HISS gives an O vacancy with added H near the interface of Al2O3 on GaN(0001) (1.1 Å into the amorphous Al2O3 from interface 1, the Ga face, (0001), of GaN against Al2O3) (remark: one site in one model; shallow levels aren't counted; the passivant doesn't stay bonded at the defect; includes a wider rearrangement of the stack; its depth differs with its charge) a stable charge with the Fermi level at the VBM of GaN of 3 e and a stable charge with the Fermi level at the CBM of GaN of -1 e.
r2SCAN predicts that an N vacancy with added F near the interface of Si3N4 on the polar faces of GaN (6.0 Å into the GaN from interface 2, the N face, (000-1), of GaN against Si3N4) (remark: one site in one model; shallow levels aren't counted) has a stable charge with the Fermi level at the VBM of GaN of 2 e and a stable charge with the Fermi level at the CBM of GaN of 0.00 e.
r2SCAN gives interstitial H near the HfO₂/GaN(0001) interface (Ga-face (0001) GaN against a-HfO₂, interface 1, 1.0 Å into the amorphous side, neighbours 1 O (charge +1) or 2 Hf (charge -1)) (remark: one site in one model; shallow levels aren't counted) a stable charge with the Fermi level at the VBM of GaN of 1 e and a stable charge with the Fermi level at the CBM of GaN of -1 e.
HISS gives oxygen vacancy near the SiO₂/GaN(1-100) interface (2-coordinated site (all Si) in amorphous SiO₂, 3.9 Å away from interface 1) (remark: one site in one model; shallow levels aren't counted) a stable charge with the Fermi level at the VBM of GaN of 2 e and a stable charge with the Fermi level at the CBM of GaN of 0.00 e.
r2SCAN gives a Ga vacancy near the interface of pseudomorphic Al0.25Ga0.75N on GaN(0001) (4.2 Å into the GaN from interface 2, the N face, (000-1), of GaN against Al0.25Ga0.75N, at a site bonded to 4 N) (remark: one site in one model; shallow levels aren't counted; the defect moves or rebonds away from this site; includes a wider rearrangement of the stack) a stable charge with the Fermi level at the VBM of GaN of 3 e and a stable charge with the Fermi level at the CBM of GaN of -3 e.
HSE06 gives V_N near the Al₀.₅Ga₀.₅N/GaN(0001) interface, with the Al₀.₅Ga₀.₅N pseudomorphic (interface 2 (N-polar (000-1) GaN vs Al₀.₅Ga₀.₅N), 1.5 Å into Al₀.₅Ga₀.₅N, NN: 2 Al + 2 Ga) (remark: one site in one model; shallow levels aren't counted) a stable charge with the Fermi level at the VBM of GaN of 3 e and a stable charge with the Fermi level at the CBM of GaN of 0.00 e.
TASK predicts that interstitial H near the Al₂SiO₅/GaN(0001) interface (Ga-face (0001) GaN against a-Al₂SiO₅, interface 1, 5.0 Å into the amorphous side, neighbours 1 O (charge +1) or 1 Si (charge -1)) (remark: one site in one model; shallow levels aren't counted) has a stable charge with the Fermi level at the VBM of GaN of 1 e and a stable charge with the Fermi level at the CBM of GaN of -1 e.